DFT results

Ru3Pt in Pm-3m / DFT-LDA / density of states within about 0.4 eV of the Fermi level 0.991 states/eV per atom / energy of mixing from Pt and Ru in the Fm-3m structure -28.77 meV/atom
TaNb2Au6In3 in Cmmm / HSE06 hybrid DFT / density of states within about 0.4 eV of the Fermi level 0.346 states/eV per atom
MgWSe4 in P2/c / DFT (PBEsol) / density of states within about 0.4 eV of the Fermi level 0.302 states/eV per atom / shear modulus (Hill average) 18.24 GPa / Young's modulus (Hill average) 49.42 GPa / Poisson's ratio (Hill average) 0.355 / longitudinal speed of sound in a polycrystal 3.591 km/s / transverse speed of sound in a polycrystal 1.703 km/s
Ta3Mn3Ir3AlTl2 in Imm2 / DFT (PBEsol) / density of states within about 0.4 eV of the Fermi level 0.563 states/eV per atom / highest zone-centre vibration of the computed cell 333.1 cm⁻¹ / energy of mixing from TaMnIrAl and TaMnIrTl in the F-43m structure -2.091 meV/atom
Lu2InSn3O6 in C2/m / MS-PBEl / density of states within about 0.4 eV of the Fermi level 0.129 states/eV per atom
Ca2Os2Si2C in C2/m / DFT (PBEsol) / density of states within about 0.4 eV of the Fermi level 0.368 states/eV per atom / shear modulus (Hill average) 64.83 GPa / Young's modulus (Hill average) 162.7 GPa / highest zone-centre vibration of the computed cell 932.1 cm⁻¹ / Poisson's ratio (Hill average) 0.255 / longitudinal speed of sound in a polycrystal 5.175 km/s
Mg4MnRu3Al4 in Immm / DFT (PBEsol) / density of states within about 0.4 eV of the Fermi level 0.580 states/eV per atom / spin polarisation near the Fermi level -24.46 % / largest spin moment on one atom 2.827 μB / energy of mixing from MgRuAl and MgMnAl in the Pmmm structure -5.097 meV/atom
Fe2AlV in Cmmm / DFT (PBEsol) (remark: doubtful: the average over energy may be far from the value at the Fermi level itself, and can even change the other way) / density of states within about 0.4 eV of the Fermi level 0.663 states/eV per atom
MgCdB4 in Pmmm / r²SCAN+D4 / density of states within about 0.4 eV of the Fermi level 0.194 states/eV per atom
Sc2O in Fddd / DFT-LDA / density of states within about 0.4 eV of the Fermi level 0.775 states/eV per atom
VMo3S2Se6 in P3m1 / DFT (PBEsol) / density of states within about 0.4 eV of the Fermi level 0.174 states/eV per atom / spin polarisation near the Fermi level -6.79 % / largest spin moment on one atom 0.708 μB
NiCu4 in C2/m / TM (remark: doubtful: the cell isn't fully relaxed) / density of states within about 0.4 eV of the Fermi level 0.548 states/eV per atom
In2Ga2N3As in Pm / r²SCAN+SOC / density of states within about 0.4 eV of the Fermi level 0.100 states/eV per atom
La6SbAs2Te3 in C2/m / DFT (PBEsol) / density of states within about 0.4 eV of the Fermi level 0.457 states/eV per atom / shear modulus (Hill average) 33.86 GPa / Young's modulus (Hill average) 86.55 GPa / highest zone-centre vibration of the computed cell 169.1 cm⁻¹ / energy of mixing from La2AsTe and La2SbTe in the P4/mmm structure -1.481 meV/atom / Poisson's ratio (Hill average) 0.278
Fe4Pd6ZnAg in I4/mmm / LDA (VWN) / density of states within about 0.4 eV of the Fermi level 0.741 states/eV per atom / spin polarisation near the Fermi level -53.25 % / largest spin moment on one atom 2.988 μB
In5AlN3P3 in P3m1 / HSE12s / density of states within about 0.4 eV of the Fermi level 0.038 states/eV per atom / shear modulus (Hill average) 43.66 GPa / Young's modulus (Hill average) 114.4 GPa / elastic constant C11 158.0 GPa / elastic constant C12 69.00 GPa / elastic constant C13 63.89 GPa
HfGe in Pnma / SCAN+rVV10 / density of states within about 0.4 eV of the Fermi level 0.257 states/eV per atom
NbCuZn2 in Cmmm / DFT-LDA / density of states within about 0.4 eV of the Fermi level 0.417 states/eV per atom
YMnFeAl2C in Pmmm / PBEsol+SOC / density of states within about 0.4 eV of the Fermi level 0.653 states/eV per atom / largest spin moment on one atom 0.411 μB / largest orbital moment on one atom, in size 0.013 μB
TiTaNb4N6 in P-6m2 / GAM / density of states within about 0.4 eV of the Fermi level 0.297 states/eV per atom
Ca4LaYN4 in P2/m / HSE06 hybrid DFT / density of states within about 0.4 eV of the Fermi level 0.132 states/eV per atom / highest zone-centre vibration of the computed cell 540.0 cm⁻¹ / energy of mixing from Ca2LaN2 and Ca2YN2 in the R-3m structure 15.89 meV/atom
9R-BaRuO3 in R-3m, -3.6% uniaxial strain along [11-20] / HSE06 hybrid DFT (remark: doubtful: the average over energy may be far from the value at the Fermi level itself, and can even change the other way) / density of states within about 0.4 eV of the Fermi level 0.357 states/eV per atom
TaMo3Se7Te in P3m1 / BEEF-vdW / density of states within about 0.4 eV of the Fermi level 0.299 states/eV per atom
Pb3Si4Ge in Pm / HSE06 hybrid DFT / density of states within about 0.4 eV of the Fermi level 0.176 states/eV per atom / energy of mixing from Pb3Ge5 and Pb3Si5 in the Pmm2 structure 9.675 meV/atom